## Ni2CuAl5 (space group Imm2)
rev-vdW-DF2 results
remark: doubtful: it includes the strain energy of another functional's geometry
formation energy per atom: -0.26 eV per atom

## Bi2Te3-type indium(III) telluride
HSE06+D3(BJ) results
remark: doubtful: it includes the strain energy of another functional's geometry
formation energy per atom: -0.32 eV per atom
lab value: In2Te3 (ZnS type, F-43m): formation enthalpy = -0.412 eV/atom (298 K)

## Rb2NaSmCl6 (space group Fm-3m)
SCAN+rVV10 results
formation energy per atom: -2.29 eV per atom

## CaFe3O4 (space group R-3c)
PBE+U results
formation energy per atom: -1.88 eV per atom